Computed values

Within PBEsol on HSE06 geometries, C on N's site next to a vacancy of N in wurtzite AlN (P63mc) (charge +3, spin 1/2, about Cs symmetry, nucleus: Al with 4 N at 1.88 to 1.92 Å, 4.82 Å from the atom with the most spin, mean of 2 alike) is found to have a quadrupole coupling eQVzz/h of ²⁷Al of 2.43 MHz and a net spin on the atom (in its Voronoi cell) of 0.007 electrons.

A vacancy of O next to a vacancy of O in α-Al2O3 (R-3c) (charge -1, spin 1/2, about Ci symmetry, nucleus: Al with 3 O at 1.88 to 2.06 Å, with the most spin, mean of 2 alike) was studied in hybrid DFT (HSE06), where its quadrupole coupling eQVzz/h of ²⁷Al equals -13.6 MHz, its field-gradient asymmetry η equals 0.52, its net spin on the atom (in its Voronoi cell) equals 0.186 electrons, its net s spin on the atom (in its PAW sphere) equals 0.026 electrons, its net p spin on the atom (in its PAW sphere) equals 0.055 electrons and its net d spin on the atom (in its PAW sphere) equals 0.016 electrons.